DFT results

r2SCAN meta-GGA gives barium cobalt nitride (Ba₃CoN₃) [P6₃/m] a shear modulus of elasticity of 19 GPa and an E-modulus of 48 GPa.